Simulation summary

Task: estimate the optB88-vdW//rev-vdW-DF2 result for O$_3$ adsorbed on the Ru(10$\bar{1}$5) surface precovered with 8.9 × 10^14 O atoms/cm² (surface cell area 1.35 nm²) (remark: the same calculation in rev-vdW-DF2 missed its lab check on clean surfaces; an adsorbed state may be short-lived; it may split as it lands; the search may have missed a lower arrangement of the layer).
Answer: adsorption energy (negative if bound) -2.66 eV and change in adsorption energy from the clean surface (positive if weaker) 1.42 eV

Q: What does r2SCAN+rVV10//rev-vdW-DF2 give for CH$_3$CH(CH$_3$)NCCH$_2$ on η2-CuAl(001) with mixed Al/Cu termination (cell axes ordered b < c < a) (remark: the same calculation in rev-vdW-DF2 missed its lab check)?
A: The adsorption energy (negative if bound) is -2.79 eV and the formation energy (against CH4(g), NH3(g) and H2(g)) is 4.11 eV.

Task: estimate the optB88-vdW//rev-vdW-DF2 result for AlI3 adsorbed on Al-terminated γ-TiAl(110) precovered with 17.5 Al per nm² (surface cell area 1.37 nm²) (remark: the same calculation in rev-vdW-DF2 missed its lab check on clean surfaces).
Answer: adsorption energy (negative if bound) -1.89 eV

Task: estimate the r2SCAN+rVV10//rev-vdW-DF2 result for WCl$_6$ at Si-terminated WSi$_2$(112) (tetragonal polymorph) precovered by 3.2 N(CH$_3$)$_2$ per nm² (surface cell area 1.24 nm²) (remark: the same calculation in rev-vdW-DF2 missed its lab check on clean surfaces; it may split as it lands).
Answer: adsorption energy (negative if bound) -2.64 eV